Calculated properties

LAK on r²SCAN geometries gives an O atom (bonded to 2 In and 2 Zn; 2.83 Å from the defect) at an O vacancy holding two H (charge 0; as two H on metals; the missing O was bonded to 4 In; nearest metals In at 2.1 Å, In at 2.3 Å, In at 2.4 Å, In at 2.8 Å and Zn at 3.7 Å) in a-In-Zn-O (cation ratio In:Zn = 2:1) (remark: such values missed their lab check; a learned potential made the glass) a ¹⁷O C_Q of 3.85 MHz.
r2SCAN predicts that the P vacancy at the In core of the 30° Shockley partial in InP [F-43m] (Burgers vector 1/6⟨112⟩, line along ⟨110⟩, glide plane (111), core structure: glide set, with its core atoms paired along the line, one defect per 16.7 Å of line) (remark: this method missed its lab check in Si; the core shifts or is rebuilt, so it depends on the defects' spacing) has a binding energy to the dislocation in charge state 0 (positive = attractive) of 1.05 eV.
r2SCAN gives an O atom (bonded to 3 Ga and 1 Zn; 2.94 Å from the defect) at an O vacancy holding one H (charge -1; as H on metal; the missing O was bonded to 2 Ga and 1 Zn; nearest metals Ga at 1.5 Å, Ga at 1.5 Å, Zn at 2.1 Å, Zn at 3.5 Å and Zn at 3.6 Å) in a-InGaZnO (In:Ga:Zn = 1:4:1) (remark: not checked against measurements; a learned potential made the glass; metals trap two of the electrons, and in HSE06 such forms are almost never as stable as charge +1; without the cell's charged background, about 0.2 eV higher per unit of positive charge; with the core hole its sign may differ) an initial-state chemical shift of the O 1s binding energy from its mean in the defect-free film of -0.54 eV and an O 1s binding energy shift in the initial-state approximation, relative to the same atom without the defect of -0.41 eV.
PBEsol ΔSCF on r²SCAN+rVV10 geometries predicts that a Ti atom (bonded to 4 O, and to 2 Si of the surface) of intact adsorbed Ti(OiPr)4 on clean (001)-oriented C54 TiSi2 surface (coverage = 0.64/nm2) (remark: its lab check passed, but had no case like this; the thin slab distorts; the surface is metastable, as it has a lower form; less sure for a transition metal in a compound) has a binding energy offset of the titanium 2p3/2 photoemission peak from the substrate's own peak of 1.87 eV.
r²SCAN on r²SCAN+rVV10 geometries gives an unsupported (101) nanosheet comprising 6 cationic layers of t-Hf0.5Zr0.5O2 (P42/nmc) (indexed on a 3.6 × 3.6 × 5.2 Å cell, Hf and Zr in alternate planes, with 2 H2O taken up on each face, doped with 2 Gd for Hf and 1 O vacancy per 45 Å² cell, dopants in the outermost cation layer at the face with the higher vacuum level before doping) (remark: the same calculation in r2SCAN+rVV10 missed its lab check) a dopant segregation energy relative to the middle of the slab (negative = favorable) of -0.405 eV per Gd.
PBEsol on HSE06 geometries gives a pair made of a lanthanum atom occupying a hafnium lattice site and a tungsten atom occupying a hafnium lattice site (LaHf–WHf) in monoclinic hafnium(IV) oxide (charge -1, spin 1, about C1 symmetry, nucleus: La with 7 O at 2.24 to 2.45 Å, part of the defect, 3.36 Å from the atom with the most spin) a spin density integrated over the atom's Voronoi cell of 0.006 electrons.
r²SCAN+rVV10 gives the ligand transfer Cl* + HBr → Br* + HCl, which hands Br to a top Ni atom (originally bonded to 5 Cl) on NiCl2(10-14) (1.44 nm² cell) (remark: not checked against measurements; includes a rearrangement after desorption) a desorption energy (E_des) of the gas-phase product of -0.93 eV.
harmonic transition-state theory on r²SCAN+rVV10//rev-vdW-DF2 predicts that the reaction Al(CH3)2Cl* → Al(CH3)Cl* + CH3* on Al/Ni-terminated NiAl(110) precovered with 7.5 CH3 per nm² (0.94 nm² cell) (remark: the same calculation in rev-vdW-DF2 missed its lab check on clean surfaces' barriers; the layer has a lower arrangement that the search missed; the barrier may be far too high, as the path may not begin at the reactant's lowest pose; the saddle has no imaginary mode on a rigid slab; the layer rearranges into a higher form than its reference, and a lower one may exist; may be too fast, as any rise to the separated fragments isn't counted) has a base-10 logarithm of the reaction probability per incident gas molecule at 300 °C, if not blocked by the layer of -11.5.